{"formula": "beta-Si3N4", "case": "point defect Bi_Si, charge +1, atom: N with 2 Si at 1.72 Å and 1 Bi at 2.02 Å, 2.0 Å from the defect", "xc": "PBEsol ΔSCF on r²SCAN geometries", "remark": "such values missed their lab check; less sure, as charge may have moved towards the hole", "N 1s BE shift referenced to the same crystallographic site in the pristine host [eV]": 0.54, "N 1s core-level shift with respect to the site-averaged pristine bulk value [eV]": 0.64}
{"formula": "amorphous mixed oxide of indium, gallium and zinc in the atomic proportions 2:2:1", "case": "O atom (bonded to 1 In and 2 Ga at 1.85 to 2.15 Å), non-defective cell, melt-quench realization 7", "xc": "HSE06 on r²SCAN geometries", "remark": "such values missed their lab check; a learned potential made the glass", "¹⁷O quadrupolar coupling constant C_Q [MHz]": 5.39}
{"formula": "hydrogen-covered silicon (001) 2×1 surface", "case": "reaction Si2H6(g) + H* → SiH3* + SiH4(g) (exchange with a surface group; the molecule's Si atom gives one of its own H atoms to the leaving group, and takes the surface's) at a surface Si atom, 2.36 nm² supercell", "xc": "transition-state theory on ωB97M-V//r²SCAN+rVV10", "remark": "not checked against measurements", "common logarithm of the rate constant in s⁻¹ for the adsorbed reactant to cross the barrier at 800 °C": 3.8, "common logarithm of the rate constant in s⁻¹ for the adsorbed reactant to cross the barrier at 1000 °C": 5.2}
{"formula": "AlSb", "case": "point defect La_Al", "xc": "DD-RSH-CAM", "single stable charge state of the dopant [e]": 0.00}
{"formula": "the reaction MoH(CO)3* → MoH(CO)2* + CO* on Mo(110)", "xc": "optB88-vdW//rev-vdW-DF2", "remark": "the same calculation in rev-vdW-DF2 missed its lab check", "energy barrier for the surface reaction from the adsorbed initial state [eV]": 0.18}
{"formula": "unsupported (001) nanosheet comprising 4 cationic layers of orthorhombic Pca21-Hf0.5Zr0.5O2", "case": "pristine surfaces, after in-plane lattice relaxation, polar axis [001], Hf and Zr occupying alternate planes, areas and face polarity assigned from the unrelaxed cut", "xc": "r²SCAN+rVV10", "remark": "not checked against measurements", "ΔE_bulk of the parent phase relative to the m-phase (P21/c) [meV per cation]": 39.3}
{"formula": "SiGe (F-43m) with P on 6.25% of the Ge sites (1.5×10²¹ cm⁻³)", "case": "ordered alloy, periodic array of neutral dopants, at the undoped r2SCAN lattice, no spin-orbit coupling", "xc": "DFT (r2SCAN)", "remark": "not checked against measurements", "L-valley energy relative to the conduction band minimum in the undoped host [eV]": 0.421, "change in L-valley energy upon doping, measured from the conduction band edge [eV]": -0.026}
{"formula": "3C-SiC", "sg": "F-43m", "case": "Ir on C's site, charge +1", "xc": "DFT-PBEsol", "remark": "from a small supercell, whose images affect the defect strongly", "d(Ir–Si) for the 4 closest Si atoms [angstrom]": 2.19, "harmonic iridium–silicon stretch constant for the 4 closest silicon atoms [eV/Å²]": 19.4}
{"formula": "a-Al2O3 slab with 7.2 surface OH per nm²", "case": "H2 adsorbed on a full inhibitor layer of isopropanol (bound by iPrOH + OH* → C3H7O* + H2O; 3.6 per nm²), surface cell area 1.11 nm²", "xc": "optB88-vdW//r²SCAN+rVV10", "remark": "r2SCAN+rVV10 missed its lab check on layers' densities and losses; one patch of a glass that a learned potential made; the slab has a lower form", "energy of molecular adsorption, with negative values meaning bound [eV]": -0.13}
{"formula": "F/Al(100) with 0.8 F atoms nm⁻² adsorbed on the originally clean surface", "case": "reaction 1/2 F2(g) → F(surface), 1.27 nm² supercell", "xc": "RPBE//r²SCAN+rVV10", "remark": "r2SCAN+rVV10 missed its lab check", "coverage-averaged reaction energy, 0 → this coverage [eV]": -3.85}
{"formula": "gaseous Ru(Me-amd)(CO)", "case": "name: carbonyl(N,N'-dimethylacetamidinato)ruthenium", "xc": "ωB97M-V//ωB97X-D3(BJ)", "E(cation//cation) − E(cation//neutral) [eV]": -0.36}
{"formula": "gaseous Mo(OEt)4", "xc": "ωB97M-V//PBE0-D3(BJ)", "ground-state spin multiplicity (2S+1)": 3}
{"formula": "Ca2HfO4 (Ruddlesden-Popper)", "case": "(001) film at 0% biaxial strain, space group Pbca, the ideal Ruddlesden-Popper cell's axes a ≤ b, single domain at 0 K and fixed strain", "xc": "DFT-PBEsol", "remark": "not checked against measurements", "lowest eigenvalue of ε(0)": 14.4, "intermediate principal component of the diagonalized static dielectric tensor": 20.9, "largest principal static dielectric constant": 22.2}
{"formula": "anatase TiO2 with 2 Al for Ti and 1 O vacancy in 8 formula units", "case": "lowest arrangement found, (001) film at -2% biaxial strain, space group P1, the ideal anatase cell's axes a ≤ b", "xc": "r²SCAN+rVV10", "remark": "not checked against measurements; the anatase cell is partly reconstructed; functionals give different forms of the anatase cell; an anion lies between two sites, so this means little; includes local shifts around the defects", "mean Ti polar displacement ⟨u_a⟩ [angstrom]": 0.008, "avg. Ti polar shift ∥ b [angstrom]": 0.031, "polar displacement parallel to c averaged over titanium sites [angstrom]": 0.046, "ionic polarisation using formal charges [μC/cm2]": 8.9}
{"formula": "wz-Al0.67Sc0.33N with Ge and compensating vacancies on 12.5% and 4.17% of the cation lattice sites, respectively", "case": "zero pressure, single Al24Sc16Ge6N48 SQS realization, uniform (no nucleation or domain walls) switching through the layered hexagonal structure", "xc": "DFT (LDA)", "remark": "not checked against measurements", "energy barrier for polarization reversal [meV per formula unit]": 71.4, "energy of the polarization-reversed state with respect to the starting state, for a fixed dopant arrangement [meV per formula unit]": -1.1, "P_s along c (ΔP/2) [μC/cm2]": 106.4}
{"formula": "heavily tellurium-doped GaN (P63mc, 6.25% of the nitrogen replaced, 2.7×10²¹ dopant atoms/cm³)", "case": "non-SOC calculation, ordered array of neutral impurities, host at its undoped r2SCAN lattice constants", "xc": "HSE06 on r²SCAN geometries", "remark": "not checked against measurements", "computed band gap of the pristine host [eV]": 3.199}